Computed values

Ni₅Mo (Cmmm) / r2SCAN / density of electronic states g(E) within roughly 0.2 eV on either side of the Fermi level 0.854 states/eV per atom